Calculated properties

Crystal; Space group; System; Theory; Remark; Result
Zr8Rh2FeNi; P422; (1+1) SL; DFT-PBEsol; -; density of states within about 0.4 eV of the Fermi level 1.278 states/eV per atom
rutile VO2; -; -; WC; -; "density of states within about 0.4 eV of the Fermi level 0.559 states/eV per atom; spin polarisation near the Fermi level 75.66 %; largest spin moment on one atom 0.898 μB"
Ti2Tc2NiPdAl2; P-4m2; (1+1) SL; DFT (r2SCAN); doubtful: the average over energy may be far from the value at the Fermi level itself, and can even change the other way; density of states within about 0.4 eV of the Fermi level 0.270 states/eV per atom
Cr; Im-3m; -; BEEF-vdW; -; density of states within about 0.4 eV of the Fermi level 0.823 states/eV per atom
Ti2W4MnCo; P2_1/m; (2+2) SL; vdW-DF2; -; "density of states within about 0.4 eV of the Fermi level 0.757 states/eV per atom; spin polarisation near the Fermi level 8.29 %; largest spin moment on one atom 0.825 μB"
Hf2O; P-3m1; -; DFT (LDA); -; density of states within about 0.4 eV of the Fermi level 0.272 states/eV per atom
LiPd2; Fd-3m; -; WC; -; density of states within about 0.4 eV of the Fermi level 0.470 states/eV per atom
ordered Hf3Sn0.5Ge0.5N; Amm2; (1+1) SL; MS0; -; density of states within about 0.4 eV of the Fermi level 0.414 states/eV per atom